DFT results

With PBEsol ΔSCF on r2SCAN+rVV10 geometries, we obtain for a surface Ru atom (bonded to 6 Al and 4 Ru, and to Si of the adsorbate; level with the adsorbate-free surface's top heavy atom) beside intact adsorbed Si(OEt)4 on clean RuAl(110) slab (coverage = 1.00/nm2) (remark: its lab check passed, but had no case like this; its calibration, in a metal, may not carry over; at best metastable, as a reacted form is lower) a binding energy of the Ru 3d5/2 photoemission line (zero at the Fermi level, calibrated using one measured line) of 278.73 eV.

With PBEsol ΔSCF on r2SCAN+rVV10 geometries, we obtain for a surface Ru atom (bonded to 9 Ru, and to Cl of the adsorbate; 1.2 Å below the adsorbate-free surface's top heavy atom) beside intact adsorbed Si(nPr)Cl3 on Ru(0001)-(2×2) with 0.25 ML of O in hcp sites (coverage = 0.99/nm2) (remark: its lab check passed, but had no case like this; at best metastable, as a reacted form is lower) a binding energy of the Ru 3d5/2 photoemission line (zero at the Fermi level, calibrated using one measured line) of 279.64 eV and a Ru 3d5/2 chemical shift referenced to the substrate's own Ru 3d5/2 line of -0.35 eV.